Calculated properties

tetragonal B2 C1 La1 Ni2 (I4/mmm, tetragonal); hybrid DFT (HSE06); formation energy from the elements: -0.45 eV atom⁻¹
cubic Al4 Ta1 Zr1 (F-43m, cubic); SCAN; formation energy from the elements: -0.37 eV atom⁻¹
monoclinic Cd1 Mg1 S1 Se2 Zn1 (Cc, monoclinic); r2SCAN+SOC; hole eff. mass (directional harmonic avg.): 0.449 m_0
hexagonal Ca1 P1 Rh1 (P63/mmc, hexagonal); DFT (PBEsol); formation energy from the elements: -0.97 eV atom⁻¹
trigonal Ca1 Ir1 O6 Rh1 (P312, trigonal); DFT (PBEsol); total magnetic moment per atom: 0.22 Bohr magnetons per atom
rhombohedral F6 Pd1 Pt1 (R-3, rhombohedral), uniaxially strained by +1% along [0001]; DFT (r2SCAN); near-Fermi-level density of states (DOS, window half-width ≈ 0.2 eV): 1.093 states/eV per atom
Ir4As4TeSe3 (R3); hybrid DFT (HSE06); formation energy from the elements: -0.68 eV atom⁻¹
rhombohedral Al3 Co1 Ti2 (R-3m, rhombohedral), using the Ti2AgAl3 cell parameters; SevenNet-0 (machine-learned potential) (remark: without LO-TO splitting); ω_max(Γ): 446 1/cm
monoclinic Au1 P1 S2 (Cm, monoclinic), uniaxially strained by +2.4% along [001]; PET-OMAD-S+D3(BJ) (machine-learned potential); lowest optical-branch frequency at the BZ center (negative for an imaginary mode): 76.48 1/cm
trigonal Ba1 Ge1 Ir1 O6 (P312, trigonal); MACE-MPA-0 (machine-learned potential) (remark: not the ground state); lowest optical-branch frequency at the BZ center (negative for an imaginary mode): 76.39 1/cm
trigonal F6 K1 Li1 Zr1 (P312, trigonal); r2SCAN+rVV10; mean atomic volume: 15.5 Å^3/atom
InAl3P2SbAs (Amm2), at 6 GPa; DFT (r2SCAN); lowest optical-branch frequency at the BZ center (negative for an imaginary mode): 13.28 1/cm
monoclinic Mg1 Pb2 Se4 Sn1 (P2/m, monoclinic); BLYP; formation energy from the elements: -0.71 eV atom⁻¹
YTlSe2 (P63/mmc); DD-PBE0; calculated smallest direct gap: 2.858 eV
MgSe2 (C2/m); SCAN+rVV10; mean atomic volume: 24.2 Å^3/atom
BaCdSn2Te4 (P2/m), on the lattice of BaSrSn2Te4; HISS+SOC (remark: doubtful: the gap is so narrow that the bands may be crossed or inverted); calculated smallest direct gap: 0.321 eV